DFT results

ThMo6Se8 (space group R-3) by hybrid DFT (HSE06) => computed band gap 1.19 eV